BeLiAgGeS4 [I-4] by PET-MAD-S 1.6 (machine-learned potential) => minimum optical phonon frequency ω_min at the Γ point (imaginary modes negative) 72.83 cm⁻¹
AgInGeSe4 [I-4], uniaxial strain ε = +0.5% along [001] by HSE06 => minimum optical phonon frequency ω_min at the Γ point (imaginary modes negative) 46.99 cm⁻¹
In2AlAs3 [Cmc21] by PBEsol => minimum optical phonon frequency ω_min at the Γ point (imaginary modes negative) 43.89 cm⁻¹, orientation-averaged phonon thermal conductivity at 300 K 12.08 W/mK, direction-averaged lattice contribution to the thermal conductivity at 300 K with every element isotopically pure 12.09 W/mK
B3AlAsSb3 [P3m1] by PET-OMAD-S (machine-learned potential) => minimum optical phonon frequency ω_min at the Γ point (imaginary modes negative) 49.84 cm⁻¹
ordered Sr0.25Ca0.75S [P4/mmm], uniaxial strain ε = -0.75% along [110] by r²SCAN+D3(BJ) => minimum optical phonon frequency ω_min at the Γ point (imaginary modes negative) 75.29 cm⁻¹, orientationally averaged electronic relative permittivity ε_r,∞ 4.550, mean long-wavelength refractive index 2.133
CdZn5S4Se2 [P3m1], +1.12% [11-20]/[1-100] shear strain by Stillinger-Weber (force field) => minimum optical phonon frequency ω_min at the Γ point (imaginary modes negative) 40.24 cm⁻¹
ordered Ta5Mo0.5W0.5 [C2/m], -0.75% (001) biaxial strain by PBEsol => minimum optical phonon frequency ω_min at the Γ point (imaginary modes negative) 74.67 cm⁻¹
CuAl2AsS2 [I-4m2] by PET-OMat-S (machine-learned potential) => minimum optical phonon frequency ω_min at the Γ point (imaginary modes negative) 77.53 cm⁻¹